Computed values

Calculations on the Se-In pair (SeSi–InSi) in Si-I (spin magnetic moments of 0 and 1 μB in charge states +1 and 0, respectively) with r²SCAN (remark: such values missed their lab check) yield a Franck–Condon relaxation energy in charge state +1 after a vertical transition from charge state 0 of 0.04 eV, an electron–phonon coupling strength (Huang–Rhys factor) in charge state +1, from the geometry of charge state 0 of 2.8, an effective mode energy in charge state +1, one-dimensional +1/0 configuration coordinate of 16 meV, a Franck–Condon relaxation energy in charge state 0 after a vertical transition from charge state +1 of 0.04 eV, an electron–phonon coupling strength (Huang–Rhys factor) in charge state 0, from the geometry of charge state +1 of 2.6 and an effective mode energy in charge state 0, one-dimensional +1/0 configuration coordinate of 15 meV.

With DD-r²SCAN, we obtain for the Cu-In pair (Cuᵢ–In_Hf) in monoclinic HfO₂ [P2₁/c] (most stable geometry for each charge state) (remark: the supercell may bias an open shell's anisotropy; not checked against measurements) a lowest principal elastic dipole moment at charge +1 and E_F = E_v (positive sign: defect expands the lattice) of 4.7 eV, a P_2 (principal elastic dipole components ordered P_1 ≤ P_2 ≤ P_3, positive = expansive), q = +1, E_F = E_VBM of 11.1 eV and a largest principal value of the elastic dipole tensor in charge state +1 with the Fermi level at the VBM (positive for lattice expansion) of 15.6 eV.

With B3LYP-D4/C-PCM, we obtain for the second intermediate in the aqueous cleavage of the Zr-O bond of Zr(OH)F₂-OZr(OH)₃ (a cluster model of ZrO₂) by HF with H₃O⁺ (3 further explicit waters, etchant at 1 mol/L, its parts already together, a path on which the metal first binds the new group; at this point: with the bond whole and a new group other than water on the metal) a Zr–O_LG distance (LG: leaving group) of 2.138 angstrom.

Calculations on an F atom (in F4Ta; bonded to Ta; one of 3 alike) of reacted TaF5 (split into F4Ta (on Si) and F (on Si)) on bare NiSi(010), in the setting Pnma, whose b is the shortest axis (coverage 0.89 per nm²) with RPBE ΔSCF on r²SCAN+rVV10 geometries (remark: not checked against measurements; the thin slab distorts; the surface is metastable, as it has a lower form; other products may be lower) yield a ΔE_B(F 1s) + Φ(adsorbate-free surface), relative to the average over 5 F bonded to Ta in gaseous TaF₅ of -3.25 eV.

Calculations on an O atom (bonded to 2 Ga and 1 Zn; 3.10 Å from the defect) at an O vacancy holding one H (charge +1; as H on metal; the missing O was bonded to 1 Ga and 2 Zn; nearest metals Ga at 1.7 Å, Zn at 2.0 Å, Zn at 2.2 Å, Zn at 2.9 Å and Zn at 3.8 Å) in non-crystalline Ga-Zn oxide of metal composition Ga:Zn = 1:1 with r²SCAN (remark: not checked against measurements; a learned potential made the glass; without the cell's charged background, about 0.2 eV higher per unit of positive charge; with the core hole its sign may differ) yield an initial-state O 1s core-level binding energy shift relative to the O average in the defect-free film of -0.26 eV and a defect-induced initial-state shift in the O 1s binding energy of the same atom of 0.31 eV.

Calculations on a freestanding Hf₀.₅Zr₀.₅O₂ membrane with (010) faces and 6 cation layers, derived from the polar oIII polymorph (Pca2_1) (polar axis c, Hf and Zr in alternate planes, 2×1 cell, bare, doped with 1 La for Hf and 1 interstitial H per 53 Å² cell, dopants in the middle layers) with LDA on r²SCAN+rVV10 geometries (remark: not checked against measurements; the doped film is only metastable; includes a lasting rearrangement of the host) yield a dopant formation energy with H₂O and hexagonal La₂O₃ as sources and monoclinic HfO₂ as sink of -0.824 eV per La and an absolute value of the change in the vacuum potential jump on dopant incorporation of 0.39 eV.

Calculations on an O atom (bonded to 3 Ga; 2.81 Å from the defect) at an O vacancy holding one H (charge +1; as H on metal; the missing O was bonded to 3 Ga; nearest metals Ga at 1.6 Å, Ga at 1.9 Å, Ga at 2.3 Å, Ga at 3.2 Å and Ga at 3.6 Å) in non-crystalline Ga-Zn oxide of metal composition Ga:Zn = 5:1 with r²SCAN (remark: not checked against measurements; a learned potential made the glass; includes a lasting rearrangement of the glass; without the cell's charged background, about 0.2 eV higher per unit of positive charge; with the core hole its sign may differ) yield an initial-state O 1s core-level binding energy shift relative to the O average in the defect-free film of -0.10 eV and a defect-induced initial-state shift in the O 1s binding energy of the same atom of 0.12 eV.

With LDA on r²SCAN+rVV10 geometries, we obtain for a shorted capacitor of wurtzite Al0.67Sc0.33N (0001) between Ti-ended TiN(111) electrodes (8 cation planes thick, ordered alloy with zigzag chains of the rarer cation, rock-salt TiN strained to fit the film, single domain, with Y in place of all the outermost cations at its top interface, polarized away from the top interface) (remark: not checked against measurements; the electrode is strained by up to 5.6%; carriers spilled into the film in r2SCAN+rVV10, so barriers and fields reflect a pinned band edge, not the interface) an out-of-plane electric field in the film (negative when opposite to the polarization) of 13.2 MV/cm.